Relaxed structures from a DFT study of H2O2 adsorbed on Ir(111) precovered with 7.8 CO per nm²

They can include metastable forms and reference structures, such as a clean host or a free molecule. Learned potentials proposed many of the starting structures, and made any amorphous part.

A slab (C8H2Ir96O10), relaxed in rev-vdW-DF2 with the first 64 atoms held:
116
Lattice="10.9144 0 0 -5.4572 9.4522 0 0 0 27.5" pbc="T T F"
Ir 1.364 0.788 6
Ir 4.093 0.788 6
Ir 6.822 0.788 6
Ir 9.55 0.788 6
Ir 0 3.151 6
Ir 2.729 3.151 6
Ir 5.457 3.151 6
Ir 8.186 3.151 6
Ir -1.364 5.514 6
Ir 1.364 5.514 6
Ir 4.093 5.514 6
Ir 6.822 5.514 6
Ir -2.729 7.877 6
Ir 0 7.877 6
Ir 2.729 7.877 6
Ir 5.457 7.877 6
Ir 0 0 8.228
Ir 2.729 0 8.228
Ir 5.457 0 8.228
Ir 8.186 0 8.228
Ir -1.364 2.363 8.228
Ir 1.364 2.363 8.228
Ir 4.093 2.363 8.228
Ir 6.822 2.363 8.228
Ir -2.729 4.726 8.228
Ir 0 4.726 8.228
Ir 2.729 4.726 8.228
Ir 5.457 4.726 8.228
Ir -4.093 7.089 8.228
Ir -1.364 7.089 8.228
Ir 1.364 7.089 8.228
Ir 4.093 7.089 8.228
Ir 0 1.575 10.456
Ir 2.729 1.575 10.456
Ir 5.457 1.575 10.456
Ir 8.186 1.575 10.456
Ir -1.364 3.938 10.456
Ir 1.364 3.938 10.456
Ir 4.093 3.938 10.456
Ir 6.822 3.938 10.456
Ir -2.729 6.301 10.456
Ir 0 6.301 10.456
Ir 2.729 6.301 10.456
Ir 5.457 6.301 10.456
Ir -4.093 8.665 10.456
Ir -1.364 8.665 10.456
Ir 1.364 8.665 10.456
Ir 4.093 8.665 10.456
Ir 1.364 0.788 12.684
Ir 4.093 0.788 12.684
Ir 6.822 0.788 12.684
Ir 9.55 0.788 12.684
Ir 0 3.151 12.684
Ir 2.729 3.151 12.684
Ir 5.457 3.151 12.684
Ir 8.186 3.151 12.684
Ir -1.364 5.514 12.684
Ir 1.364 5.514 12.684
Ir 4.093 5.514 12.684
Ir 6.822 5.514 12.684
Ir -2.729 7.877 12.684
Ir 0 7.877 12.684
Ir 2.729 7.877 12.684
Ir 5.457 7.877 12.684
Ir 5.464 0.014 14.883
Ir 8.208 0.011 14.913
Ir -1.354 2.365 14.943
Ir 1.35 2.369 14.905
Ir 4.092 2.357 14.882
Ir 6.826 2.351 14.906
Ir -2.715 4.713 14.888
Ir 2.717 4.719 14.882
Ir 5.468 4.722 14.883
Ir -1.361 7.076 14.883
Ir 1.359 7.08 14.89
Ir 4.114 7.092 14.913
Ir 6.82 7.086 14.904
Ir -2.742 9.448 14.885
Ir -5.449 9.451 14.94
Ir 0.005 4.718 14.961
Ir 2.747 1.563 17.029
Ir 4.109 3.932 17.029
Ir 6.813 3.934 17.036
Ir -2.715 6.291 17.037
Ir 2.742 6.308 17.038
Ir -1.347 8.667 17.023
Ir 1.372 8.653 17.03
Ir 4.082 8.623 17.114
Ir 0.032 1.557 17.26
Ir 5.415 1.567 17.301
Ir 8.161 1.552 17.274
Ir 1.432 3.949 17.294
Ir -1.393 3.967 17.27
Ir 5.462 6.254 17.266
Ir 0.013 6.356 17.297
Ir -4.038 8.635 17.284
C 8.024 1.431 19.093
C 0.124 1.531 19.095
C 5.072 1.592 19.115
C -1.579 4.122 19.103
C 1.767 4.072 19.104
C 5.461 5.933 19.075
C -0.002 6.699 19.113
C -3.715 8.493 19.098
O 4.034 8.324 19.571
O 2.956 7.426 20.002
H 3.789 9.135 20.075
O 7.965 1.304 20.25
O 4.826 1.614 20.246
O 1.993 4.195 20.234
O 5.435 5.711 20.216
O -0.021 6.919 20.248
O -3.493 8.384 20.228
O 0.161 1.498 20.255
O -1.693 4.225 20.25
H 3.469 6.793 20.556

A slab (C8H2Ir96O10), relaxed in rev-vdW-DF2 with the first 64 atoms held:
116
Lattice="10.9144 0 0 -5.4572 9.4522 0 0 0 27.5" pbc="T T F"
Ir 1.364 0.788 6
Ir 4.093 0.788 6
Ir 6.822 0.788 6
Ir 9.55 0.788 6
Ir 0 3.151 6
Ir 2.729 3.151 6
Ir 5.457 3.151 6
Ir 8.186 3.151 6
Ir -1.364 5.514 6
Ir 1.364 5.514 6
Ir 4.093 5.514 6
Ir 6.822 5.514 6
Ir -2.729 7.877 6
Ir 0 7.877 6
Ir 2.729 7.877 6
Ir 5.457 7.877 6
Ir 0 0 8.228
Ir 2.729 0 8.228
Ir 5.457 0 8.228
Ir 8.186 0 8.228
Ir -1.364 2.363 8.228
Ir 1.364 2.363 8.228
Ir 4.093 2.363 8.228
Ir 6.822 2.363 8.228
Ir -2.729 4.726 8.228
Ir 0 4.726 8.228
Ir 2.729 4.726 8.228
Ir 5.457 4.726 8.228
Ir -4.093 7.089 8.228
Ir -1.364 7.089 8.228
Ir 1.364 7.089 8.228
Ir 4.093 7.089 8.228
Ir 0 1.575 10.456
Ir 2.729 1.575 10.456
Ir 5.457 1.575 10.456
Ir 8.186 1.575 10.456
Ir -1.364 3.938 10.456
Ir 1.364 3.938 10.456
Ir 4.093 3.938 10.456
Ir 6.822 3.938 10.456
Ir -2.729 6.301 10.456
Ir 0 6.301 10.456
Ir 2.729 6.301 10.456
Ir 5.457 6.301 10.456
Ir -4.093 8.665 10.456
Ir -1.364 8.665 10.456
Ir 1.364 8.665 10.456
Ir 4.093 8.665 10.456
Ir 1.364 0.788 12.684
Ir 4.093 0.788 12.684
Ir 6.822 0.788 12.684
Ir 9.55 0.788 12.684
Ir 0 3.151 12.684
Ir 2.729 3.151 12.684
Ir 5.457 3.151 12.684
Ir 8.186 3.151 12.684
Ir -1.364 5.514 12.684
Ir 1.364 5.514 12.684
Ir 4.093 5.514 12.684
Ir 6.822 5.514 12.684
Ir -2.729 7.877 12.684
Ir 0 7.877 12.684
Ir 2.729 7.877 12.684
Ir 5.457 7.877 12.684
Ir 0.034 0.004 14.901
Ir -1.346 2.372 14.878
Ir 4.084 2.353 14.887
Ir 6.818 2.37 14.884
Ir -0.003 4.717 14.881
Ir 2.731 4.704 14.884
Ir 5.473 4.731 14.911
Ir 8.173 4.726 14.912
Ir -1.383 7.095 14.907
Ir 1.355 7.086 14.878
Ir 4.12 7.082 14.888
Ir -2.73 9.447 14.946
Ir -0.013 9.441 14.903
Ir 2.741 9.451 14.883
Ir 1.365 2.353 14.96
Ir -4.082 7.075 14.958
Ir 5.488 1.567 17.035
Ir 8.182 1.553 17.028
Ir -1.359 3.929 17.038
Ir 4.098 3.933 17.034
Ir 0.031 6.303 17.029
Ir 2.72 6.315 17.028
Ir 4.082 8.667 17.024
Ir 1.419 8.658 17.087
Ir -4.104 8.663 17.242
Ir -0.053 1.589 17.292
Ir 2.774 1.608 17.281
Ir 6.825 3.873 17.294
Ir 1.369 3.995 17.291
Ir -2.686 6.259 17.267
Ir 5.402 6.286 17.309
Ir -1.294 8.657 17.293
C -0.403 1.655 19.105
C 2.954 1.815 19.107
C 6.754 3.522 19.105
C 1.288 4.307 19.111
C -2.492 6.049 19.094
C 5.033 6.221 19.106
C -4.151 8.653 19.089
C -1.059 8.678 19.11
O 1.94 8.681 19.437
H 1.258 9.172 19.952
O 1.845 7.353 20.082
O -0.633 1.715 20.238
O 3.068 1.962 20.25
O 6.696 3.268 20.234
O -2.372 5.906 20.236
O 4.75 6.196 20.235
O -4.168 8.643 20.246
O 1.229 4.495 20.251
O -0.867 8.725 20.256
H 2.758 7.268 20.439

A slab (C8H2Ir96O10), relaxed in rev-vdW-DF2 with the first 64 atoms held:
116
Lattice="10.9144 0 0 -5.4572 9.4522 0 0 0 27.5" pbc="T T F"
Ir 1.364 0.788 6
Ir 4.093 0.788 6
Ir 6.822 0.788 6
Ir 9.55 0.788 6
Ir 0 3.151 6
Ir 2.729 3.151 6
Ir 5.457 3.151 6
Ir 8.186 3.151 6
Ir -1.364 5.514 6
Ir 1.364 5.514 6
Ir 4.093 5.514 6
Ir 6.822 5.514 6
Ir -2.729 7.877 6
Ir 0 7.877 6
Ir 2.729 7.877 6
Ir 5.457 7.877 6
Ir 0 0 8.228
Ir 2.729 0 8.228
Ir 5.457 0 8.228
Ir 8.186 0 8.228
Ir -1.364 2.363 8.228
Ir 1.364 2.363 8.228
Ir 4.093 2.363 8.228
Ir 6.822 2.363 8.228
Ir -2.729 4.726 8.228
Ir 0 4.726 8.228
Ir 2.729 4.726 8.228
Ir 5.457 4.726 8.228
Ir -4.093 7.089 8.228
Ir -1.364 7.089 8.228
Ir 1.364 7.089 8.228
Ir 4.093 7.089 8.228
Ir 0 1.575 10.456
Ir 2.729 1.575 10.456
Ir 5.457 1.575 10.456
Ir 8.186 1.575 10.456
Ir -1.364 3.938 10.456
Ir 1.364 3.938 10.456
Ir 4.093 3.938 10.456
Ir 6.822 3.938 10.456
Ir -2.729 6.301 10.456
Ir 0 6.301 10.456
Ir 2.729 6.301 10.456
Ir 5.457 6.301 10.456
Ir -4.093 8.665 10.456
Ir -1.364 8.665 10.456
Ir 1.364 8.665 10.456
Ir 4.093 8.665 10.456
Ir 1.364 0.788 12.684
Ir 4.093 0.788 12.684
Ir 6.822 0.788 12.684
Ir 9.55 0.788 12.684
Ir 0 3.151 12.684
Ir 2.729 3.151 12.684
Ir 5.457 3.151 12.684
Ir 8.186 3.151 12.684
Ir -1.364 5.514 12.684
Ir 1.364 5.514 12.684
Ir 4.093 5.514 12.684
Ir 6.822 5.514 12.684
Ir -2.729 7.877 12.684
Ir 0 7.877 12.684
Ir 2.729 7.877 12.684
Ir 5.457 7.877 12.684
Ir 8.191 0.005 14.879
Ir 1.371 2.351 14.885
Ir 4.093 2.351 14.894
Ir 6.841 2.364 14.909
Ir 9.544 2.364 14.909
Ir -0.016 4.722 14.891
Ir 2.734 4.737 14.894
Ir 5.485 4.722 14.904
Ir -4.075 7.091 14.923
Ir -1.379 7.092 14.911
Ir 1.359 7.082 14.88
Ir 4.097 7.073 14.899
Ir -0.009 9.45 14.885
Ir -5.443 9.451 14.885
Ir 8.193 4.71 14.952
Ir -2.725 9.443 14.968
Ir 0.018 1.567 17.038
Ir 5.469 1.566 17.035
Ir 1.388 3.948 17.029
Ir 4.095 3.952 17.043
Ir 0.024 6.291 17.036
Ir 4.094 8.643 17.025
Ir 1.381 8.659 17.023
Ir 5.435 6.287 17.066
Ir -2.719 6.295 17.242
Ir 8.206 1.509 17.281
Ir 2.741 1.624 17.298
Ir -1.292 3.916 17.286
Ir 6.784 3.915 17.294
Ir 2.724 6.302 17.289
Ir -4.133 8.674 17.297
Ir -1.3 8.671 17.294
C 8.299 1.115 19.086
C 2.759 1.917 19.122
C 6.695 3.674 19.11
C -0.956 3.803 19.101
C -2.673 6.278 19.091
C 2.429 6.527 19.099
C -4.441 8.735 19.111
C -0.974 8.751 19.111
O 8.372 0.836 20.207
O -0.735 3.716 20.233
O 5.2 6.025 20.172
O -2.626 6.268 20.246
O 2.172 6.736 20.207
O -0.763 8.829 20.247
O 2.778 2.098 20.265
O 6.675 3.461 20.253
O -4.648 8.783 20.252
O 4.298 4.974 20.638
H 5.021 6.734 20.824
H 4.95 4.327 20.982

A slab (C8H2Ir96O10), relaxed in rev-vdW-DF2 with the first 64 atoms held:
116
Lattice="10.9144 0 0 -5.4572 9.4522 0 0 0 27.5" pbc="T T F"
Ir 1.364 0.788 6
Ir 4.093 0.788 6
Ir 6.822 0.788 6
Ir 9.55 0.788 6
Ir 0 3.151 6
Ir 2.729 3.151 6
Ir 5.457 3.151 6
Ir 8.186 3.151 6
Ir -1.364 5.514 6
Ir 1.364 5.514 6
Ir 4.093 5.514 6
Ir 6.822 5.514 6
Ir -2.729 7.877 6
Ir 0 7.877 6
Ir 2.729 7.877 6
Ir 5.457 7.877 6
Ir 0 0 8.228
Ir 2.729 0 8.228
Ir 5.457 0 8.228
Ir 8.186 0 8.228
Ir -1.364 2.363 8.228
Ir 1.364 2.363 8.228
Ir 4.093 2.363 8.228
Ir 6.822 2.363 8.228
Ir -2.729 4.726 8.228
Ir 0 4.726 8.228
Ir 2.729 4.726 8.228
Ir 5.457 4.726 8.228
Ir -4.093 7.089 8.228
Ir -1.364 7.089 8.228
Ir 1.364 7.089 8.228
Ir 4.093 7.089 8.228
Ir 0 1.575 10.456
Ir 2.729 1.575 10.456
Ir 5.457 1.575 10.456
Ir 8.186 1.575 10.456
Ir -1.364 3.938 10.456
Ir 1.364 3.938 10.456
Ir 4.093 3.938 10.456
Ir 6.822 3.938 10.456
Ir -2.729 6.301 10.456
Ir 0 6.301 10.456
Ir 2.729 6.301 10.456
Ir 5.457 6.301 10.456
Ir -4.093 8.665 10.456
Ir -1.364 8.665 10.456
Ir 1.364 8.665 10.456
Ir 4.093 8.665 10.456
Ir 1.364 0.788 12.684
Ir 4.093 0.788 12.684
Ir 6.822 0.788 12.684
Ir 9.55 0.788 12.684
Ir 0 3.151 12.684
Ir 2.729 3.151 12.684
Ir 5.457 3.151 12.684
Ir 8.186 3.151 12.684
Ir -1.364 5.514 12.684
Ir 1.364 5.514 12.684
Ir 4.093 5.514 12.684
Ir 6.822 5.514 12.684
Ir -2.729 7.877 12.684
Ir 0 7.877 12.684
Ir 2.729 7.877 12.684
Ir 5.457 7.877 12.684
Ir 0.013 0.003 14.882
Ir 2.743 0.001 14.942
Ir 1.364 2.37 14.882
Ir 4.092 2.35 14.885
Ir 6.837 2.366 14.906
Ir 9.531 2.368 14.907
Ir -0.012 4.733 14.908
Ir 2.723 4.74 14.892
Ir 5.475 4.716 14.877
Ir -4.065 7.087 14.905
Ir -1.361 7.079 14.946
Ir 1.364 7.075 14.912
Ir 4.093 7.078 14.886
Ir -0.005 9.437 14.888
Ir 2.72 9.45 14.881
Ir -2.719 4.711 14.96
Ir 0.007 1.55 17.034
Ir 5.46 1.569 17.03
Ir 1.389 3.936 17.03
Ir 4.097 3.929 17.025
Ir 5.467 6.305 17.027
Ir 1.384 8.663 17.036
Ir 4.117 8.655 17.032
Ir -4.129 8.671 17.099
Ir 8.191 1.506 17.287
Ir 2.718 1.615 17.297
Ir -1.326 3.893 17.263
Ir 6.77 3.919 17.301
Ir -2.754 6.308 17.263
Ir 0.053 6.293 17.268
Ir 2.796 6.293 17.307
Ir -1.334 8.697 17.289
C 8.067 1.154 19.096
C 2.56 1.919 19.099
C -1.136 3.649 19.087
C 6.422 3.808 19.111
C -2.829 6.287 19.108
C 0.233 6.282 19.105
C 3.193 6.324 19.098
C -1.174 8.896 19.112
O -4.44 8.637 19.478
O 5.093 8.933 19.894
H -3.968 9.372 19.93
O 7.966 0.905 20.222
O 2.413 2.069 20.244
O -1.022 3.477 20.226
O 6.188 3.726 20.242
O 3.508 6.379 20.218
O -2.851 6.248 20.264
O 0.354 6.282 20.256
O -1.091 9.043 20.26
H 4.867 8.093 20.357

A slab (C8H2Ir96O10), relaxed in rev-vdW-DF2 with the first 64 atoms held:
116
Lattice="10.9144 0 0 -5.4572 9.4522 0 0 0 27.5" pbc="T T F"
Ir 1.364 0.788 6
Ir 4.093 0.788 6
Ir 6.822 0.788 6
Ir 9.55 0.788 6
Ir 0 3.151 6
Ir 2.729 3.151 6
Ir 5.457 3.151 6
Ir 8.186 3.151 6
Ir -1.364 5.514 6
Ir 1.364 5.514 6
Ir 4.093 5.514 6
Ir 6.822 5.514 6
Ir -2.729 7.877 6
Ir 0 7.877 6
Ir 2.729 7.877 6
Ir 5.457 7.877 6
Ir 0 0 8.228
Ir 2.729 0 8.228
Ir 5.457 0 8.228
Ir 8.186 0 8.228
Ir -1.364 2.363 8.228
Ir 1.364 2.363 8.228
Ir 4.093 2.363 8.228
Ir 6.822 2.363 8.228
Ir -2.729 4.726 8.228
Ir 0 4.726 8.228
Ir 2.729 4.726 8.228
Ir 5.457 4.726 8.228
Ir -4.093 7.089 8.228
Ir -1.364 7.089 8.228
Ir 1.364 7.089 8.228
Ir 4.093 7.089 8.228
Ir 0 1.575 10.456
Ir 2.729 1.575 10.456
Ir 5.457 1.575 10.456
Ir 8.186 1.575 10.456
Ir -1.364 3.938 10.456
Ir 1.364 3.938 10.456
Ir 4.093 3.938 10.456
Ir 6.822 3.938 10.456
Ir -2.729 6.301 10.456
Ir 0 6.301 10.456
Ir 2.729 6.301 10.456
Ir 5.457 6.301 10.456
Ir -4.093 8.665 10.456
Ir -1.364 8.665 10.456
Ir 1.364 8.665 10.456
Ir 4.093 8.665 10.456
Ir 1.364 0.788 12.684
Ir 4.093 0.788 12.684
Ir 6.822 0.788 12.684
Ir 9.55 0.788 12.684
Ir 0 3.151 12.684
Ir 2.729 3.151 12.684
Ir 5.457 3.151 12.684
Ir 8.186 3.151 12.684
Ir -1.364 5.514 12.684
Ir 1.364 5.514 12.684
Ir 4.093 5.514 12.684
Ir 6.822 5.514 12.684
Ir -2.729 7.877 12.684
Ir 0 7.877 12.684
Ir 2.729 7.877 12.684
Ir 5.457 7.877 12.684
Ir 0.017 0.013 14.906
Ir 8.199 0.015 14.891
Ir -1.354 2.345 14.909
Ir 6.815 2.349 14.879
Ir 1.378 2.357 14.949
Ir 4.077 2.367 14.91
Ir -2.717 4.72 14.885
Ir 0.023 4.71 14.89
Ir 5.443 4.72 14.881
Ir -4.087 7.103 14.89
Ir -1.363 7.102 14.898
Ir 1.377 7.079 14.88
Ir 4.09 7.085 14.884
Ir -0.018 9.45 14.889
Ir 2.736 4.72 14.959
Ir -2.733 9.448 14.958
Ir 5.474 1.559 17.031
Ir -1.381 3.956 17.039
Ir 6.851 3.951 17.032
Ir 0 6.287 17.037
Ir 5.484 6.286 17.025
Ir 1.381 8.668 17.023
Ir 4.09 8.66 17.03
Ir -2.716 6.258 17.066
Ir 2.766 1.563 17.248
Ir -0.033 1.569 17.266
Ir 8.14 1.578 17.306
Ir 4.171 3.948 17.293
Ir 1.342 3.968 17.27
Ir 2.746 6.359 17.302
Ir -4.11 8.606 17.299
Ir -1.303 8.616 17.31
C -0.164 1.529 19.107
C 2.892 1.509 19.092
C 7.795 1.615 19.12
C 4.506 4.048 19.107
C 1.228 4.156 19.1
C 2.817 6.731 19.109
C -4.26 8.299 19.101
C -1.036 8.32 19.104
O -2.885 5.625 19.585
O 2.968 1.462 20.245
O 7.542 1.639 20.248
O 4.729 4.14 20.24
O 1.16 4.3 20.249
O -1.781 4.897 20.201
H -1.061 5.568 20.199
O 2.872 6.98 20.239
O -4.332 8.06 20.238
O -0.872 8.067 20.227
O -0.244 1.498 20.26
H -3.235 6.172 20.326

A slab (C8Ir96O8), relaxed in rev-vdW-DF2 with the first 64 atoms held:
112
Lattice="10.9144 0 0 -5.4572 9.4522 0 0 0 27.5" pbc="T T F"
Ir 1.364 0.788 6
Ir 4.093 0.788 6
Ir 6.822 0.788 6
Ir 9.55 0.788 6
Ir 0 3.151 6
Ir 2.729 3.151 6
Ir 5.457 3.151 6
Ir 8.186 3.151 6
Ir -1.364 5.514 6
Ir 1.364 5.514 6
Ir 4.093 5.514 6
Ir 6.822 5.514 6
Ir -2.729 7.877 6
Ir 0 7.877 6
Ir 2.729 7.877 6
Ir 5.457 7.877 6
Ir 0 0 8.228
Ir 2.729 0 8.228
Ir 5.457 0 8.228
Ir 8.186 0 8.228
Ir -1.364 2.363 8.228
Ir 1.364 2.363 8.228
Ir 4.093 2.363 8.228
Ir 6.822 2.363 8.228
Ir -2.729 4.726 8.228
Ir 0 4.726 8.228
Ir 2.729 4.726 8.228
Ir 5.457 4.726 8.228
Ir -4.093 7.089 8.228
Ir -1.364 7.089 8.228
Ir 1.364 7.089 8.228
Ir 4.093 7.089 8.228
Ir 0 1.575 10.456
Ir 2.729 1.575 10.456
Ir 5.457 1.575 10.456
Ir 8.186 1.575 10.456
Ir -1.364 3.938 10.456
Ir 1.364 3.938 10.456
Ir 4.093 3.938 10.456
Ir 6.822 3.938 10.456
Ir -2.729 6.301 10.456
Ir 0 6.301 10.456
Ir 2.729 6.301 10.456
Ir 5.457 6.301 10.456
Ir -4.093 8.665 10.456
Ir -1.364 8.665 10.456
Ir 1.364 8.665 10.456
Ir 4.093 8.665 10.456
Ir 1.364 0.788 12.684
Ir 4.093 0.788 12.684
Ir 6.822 0.788 12.684
Ir 9.55 0.788 12.684
Ir 0 3.151 12.684
Ir 2.729 3.151 12.684
Ir 5.457 3.151 12.684
Ir 8.186 3.151 12.684
Ir -1.364 5.514 12.684
Ir 1.364 5.514 12.684
Ir 4.093 5.514 12.684
Ir 6.822 5.514 12.684
Ir -2.729 7.877 12.684
Ir 0 7.877 12.684
Ir 2.729 7.877 12.684
Ir 5.457 7.877 12.684
Ir 0.016 0.001 14.922
Ir 5.466 0.015 14.887
Ir 8.204 0.011 14.896
Ir 6.83 2.349 14.918
Ir -1.355 2.366 14.944
Ir 1.35 2.368 14.908
Ir 4.093 2.359 14.885
Ir -2.717 4.713 14.891
Ir 2.719 4.717 14.884
Ir 5.468 4.727 14.893
Ir -1.36 7.077 14.888
Ir 1.358 7.079 14.891
Ir 4.111 7.092 14.901
Ir 6.819 7.085 14.908
Ir -2.739 9.448 14.889
Ir 0.004 4.718 14.962
Ir 2.75 1.563 17.031
Ir 4.112 3.937 17.034
Ir 6.812 3.943 17.046
Ir -2.72 6.287 17.043
Ir 2.746 6.312 17.039
Ir -1.342 8.667 17.027
Ir 1.383 8.651 17.032
Ir 4.088 8.633 17.06
Ir 0.03 1.549 17.255
Ir 8.171 1.533 17.276
Ir 5.424 1.569 17.299
Ir 1.432 3.946 17.281
Ir -1.397 3.962 17.272
Ir 5.443 6.273 17.286
Ir 0.015 6.353 17.299
Ir -4.04 8.636 17.282
C 8.076 1.298 19.107
C 0.116 1.5 19.1
C 5.103 1.604 19.119
C 1.751 4.028 19.103
C -1.591 4.098 19.108
C 5.33 6.09 19.122
C 0.051 6.688 19.117
C -3.692 8.502 19.094
O 8.005 1.136 20.249
O 1.959 4.103 20.238
O -3.449 8.399 20.22
O 0.173 1.474 20.254
O 4.872 1.633 20.251
O -1.71 4.191 20.254
O 5.251 5.962 20.267
O 0.078 6.909 20.251
